Task: estimate the DFT-r2SCAN result for Sc₂PdAu in P4/mmm, no. 123.
Answer: average DOS within approximately ±0.4 eV of the Fermi level 0.666 states/eV per atom